With DD-PBE0 on HSE06 geometries, we obtain for B on C's site next to N on C's site in C (space group Fd-3m) (charge -1, spin 1/2, about Cs symmetry, nucleus: C with 4 C at 1.48 to 1.55 Å, 1.48 Å from the atom with the most spin, mean of 2 alike) an isotropic ¹³C hyperfine coupling a of -21.3 MHz, an axial ¹³C hyperfine coupling b (A∥ = a + 2b) of 0.89 MHz and a net spin on the atom (in its Voronoi cell) of -0.001 electrons.

With HSE06 hybrid DFT, we obtain for B on C's site next to B on Si's site in 3C-SiC (space group F-43m) (3C polytype, charge +1, spin 1/2, about Cs symmetry, nucleus: C with 4 Si at 1.88 to 1.91 Å, 2.96 Å from the atom with the most spin, mean of 2 alike) (remark: probably depends on the cell's size) an isotropic ¹³C hyperfine coupling a of 5.80 MHz, an axial ¹³C hyperfine coupling b (A∥ = a + 2b) of 4.31 MHz, a net spin on the atom (in its Voronoi cell) of 0.037 electrons, a net s spin on the atom (in its PAW sphere) of 0.002 electrons and a net p spin on the atom (in its PAW sphere) of 0.023 electrons.